formula & space group & case & functional & remark & surface energy [J/m2] \\
\hline
Nb$_{3}$W(001) & No. 51 & - & DFT-r2SCAN & - & 2.66 \\
ZnBe31O32 & P3m1 & (11-20) surface & DFT-r2SCAN & - & 1.58 \\
Al$_{3}$Si$_{2}$(01-15) & No. 166 & - & DFT-r2SCAN & - & 0.76 \\
Be$_{7}$Cu$_{5}$Ni(01-12) & No. 160 & nonmagnetic calculation & DFT-r2SCAN & - & 2.25 \\
CuO$_{4}$Rb$_{2}$V(120) & No. 31 & - & DFT-r2SCAN & perhaps lowered by a distortion & 0.16 \\
SrCo2Al9 & I41/amd & (110) surface, no spin & DFT-r2SCAN & - & 1.21 \\
HgHoSc(013) & No. 62 & - & DFT-r2SCAN & - & 1.34 \\
AgSn$_{3}$(103) & No. 47 & - & DFT-r2SCAN & perhaps lowered by a distortion & 0.32 \\